[DD-r2SCAN] cubic Y2O3 (Ia-3), Ni on Y's site, on the Y site with 6 O neighbours at a mean 2.28 Å, net spin 2 μB at charge -1 and 1 μB at charge -2, in a metastable form at charge -1 (remark: such values missed their lab check): relaxation energy (charge -1, from the geometry of charge -2) = 1.74 eV
[hybrid DFT (HSE06)] 4H-SiC (P63mc), P on C's site next to Sc on Si's site, on the quasi-cubic site of C and the quasi-cubic site of Si, net spin 1 μB at charge +1 and 0 μB at charge 0 (remark: such values missed their lab check): relaxation energy (charge +1, from the geometry of charge 0) = 0.32 eV, Huang Rhys factor (charge +1, from the geometry of charge 0) = 5.3, effective phonon energy (charge +1, along the +1/0 configuration coordinate) = 51 meV, relaxation energy (charge 0, from the geometry of charge +1) = 0.41 eV, Huang Rhys factor (charge 0, from the geometry of charge +1) = 6.5, effective phonon energy (charge 0, along the +1/0 configuration coordinate) = 56 meV